Crystal; Method; Remark; Result
a single Bi adatom on Ir(111); r2SCAN+rVV10; this method missed its lab check on barriers; adatom migration barrier for hopping in the most favourable direction 0.266 eV
a single Ni adatom on Ta(110); r2SCAN+rVV10; this method missed its lab check on barriers; adatom migration barrier for hopping in the most favourable direction 0.494 eV
isolated copper adatom on TiN(111) with NH groups filling all nitrogen sites of the next growth layer; r2SCAN+rVV10; "this method missed its lab check on barriers; an idealized termination"; adatom migration barrier for hopping in the most favourable direction 0.714 eV
single Mo adatom on 1.5% biaxially tensile-strained Cu(100); RPBE; not checked against measurements; "adatom migration barrier for hopping in the most favourable direction 0.474 eV; activation energy for adatom exchange with a surface atom 0.558 eV"
single Mo adatom on W(110) with Ga in a quarter of its top layer; RPBE; "not checked against measurements; the added element's arrangement is assumed"; adatom migration barrier for hopping in the most favourable direction 1.450 eV
isolated Co adatom on Mo(110) under 1.5% biaxial compressive strain; GGA-PBEsol; "not checked against measurements; functionals disagree on its spin"; adatom migration barrier for hopping in the most favourable direction 0.550 eV
single Mo adatom on Ru(0001) with Sb in a quarter of its top layer; GGA-PBEsol; "not checked against measurements; the added element's arrangement is assumed"; "adatom migration barrier for hopping in the most favourable direction 1.238 eV; activation energy for adatom exchange with a surface atom 1.177 eV"
a single Ru adatom on Co(0001) with Ru in a quarter of its top layer; r2SCAN+rVV10; "not checked against measurements; the added element's arrangement is assumed"; adatom migration barrier for hopping in the most favourable direction 0.538 eV
Mo_1 on monolayer MoSe2; HSE06//r2SCAN+rVV10; "the same calculation in r2SCAN+rVV10 missed its lab check on barriers; functionals disagree on its spin"; adatom migration barrier for hopping in the most favourable direction 0.096 eV
single tungsten atom on the (111) face of platinum; GGA-PBEsol; the same calculation in r2SCAN+rVV10 missed its lab check on barriers; "adatom migration barrier for hopping in the most favourable direction 0.420 eV; activation energy for adatom exchange with a surface atom 1.258 eV"
one Bi atom adsorbed on the Ta-terminated side of a clean θ-TaN(0001) slab; RPBE; the same calculation in r2SCAN+rVV10 missed its lab check on barriers; adatom migration barrier for hopping in the most favourable direction 0.401 eV
a single Mo adatom on monolayer WSe2; GGA-PBEsol; the same calculation in r2SCAN+rVV10 missed its lab check on barriers; adatom migration barrier for hopping in the most favourable direction 0.194 eV
a single Mo adatom on bare CoSi2(111), ending in a Si-Co-Si trilayer; RPBE; the same calculation in r2SCAN+rVV10 missed its lab check on barriers; adatom migration barrier for hopping in the most favourable direction 2.420 eV
lone Si ad-atom directly on GaN(10-10), with no layer in between; HSE06//r2SCAN+rVV10; "the same calculation in r2SCAN+rVV10 missed its lab check on barriers; the adatom is metastable, as it's lower once it enters or rearranges the surface"; "adatom migration barrier for hopping in the most favourable direction 0.514 eV; second-lowest directional hopping barrier for surface diffusion 2.224 eV"